At the PBEsol0 level, Ca2HfSnO6 (C2/m, monoclinic) shows a theoretical electronic band gap of 6.55 eV.
According to r2SCAN+SOC, Fr2MgH4 (I4/mmm, tetragonal) has a theoretical Eg (direct) of 3.446 eV.
According to hybrid DFT (HSE06), AlBNAs (Pmm2, orthorhombic) has an enthalpy of formation of -0.21 eV per atom.
At the DFT (r2SCAN) level, CaIrSn (P4/nmm, tetragonal) shows a mean atomic volume of 23.1 Å3/atom.
At the DFT (r2SCAN) level, K3RbCl4F4 (Amm2, orthorhombic) shows a K–neighbour distance averaged over the 5 closest atoms of 2.693 angstrom.
According to PET-OMat-S (machine-learned potential), NbPdGeSi (Pmn21) has a min. optical phonon freq. at Γ (imag. as negative) of 93.14 cm⁻¹.
At the DFT (PBEsol) level, Sr3WO6 (C2/m) shows a polycrystalline transverse sound velocity of 2.434 km/s and a θD^el of 333.2 K.
According to DFT (PBEsol), LaMn2AlGaSi (P4mm) has an elastic stiffness coefficient c13 of 57.33 GPa, an elastic stiffness coefficient c33 of 156.4 GPa, an elastic stiffness coefficient c44 of 36.02 GPa, a highest spin moment of any atom of 0.805 μ_B, a Poisson's ratio (Voigt–Reuss–Hill average) of 0.282 and a vL (polycrystal) of 5.302 km/s.